First-principles data

At the PBE level, lutetium orthotantalate [#13] (uniaxial ε_[100] = +1.5%, ε⊥ = 0) (remark: doubtful: this method may have relaxed the cell to another structure than the given one) shows a mean distance to the nearest neighbour of 1.991 Å, a shortest distance from O to its first shell of neighbours of 1.908 Å and a longest distance from O to its first shell of neighbours of 2.203 Å.
At the PBEsol level, ScInNb2O8 [#3] ([001]–[010] shear strain: +1.5%) shows a mean distance to the nearest neighbour of 1.944 Å, a shortest distance from Sc to its first shell of neighbours of 2.055 Å and a longest distance from Sc to its first shell of neighbours of 2.225 Å.
At the PBE level, ordered ZnS0.5Te0.5 [#115] ((001) plane strained biaxially by -3%, remaining dimensions unchanged) shows a mean distance to the nearest neighbour of 2.420 Å, a shortest distance from Zn to its first shell of neighbours of 2.367 Å and a longest distance from Zn to its first shell of neighbours of 2.580 Å.
At the PBEsol level, SrSnS3 [Pnma] (+4.5% uniaxial strain along [100], other dimensions held) shows a mean distance to the nearest neighbour of 2.646 Å, a shortest distance from Sn to its first shell of neighbours of 2.471 Å and a longest distance from Sn to its first shell of neighbours of 2.637 Å.